First-principles data

We ran DFT (r2SCAN) on a-Fe55Co23Ga11Hf11 (remark: a learned potential made the glass) and found that its density is 9.118 g/cm³, its mean coordination is 12.4, its mean bond length is 2.643 Å and its formation energy is -0.0212 eV/atom.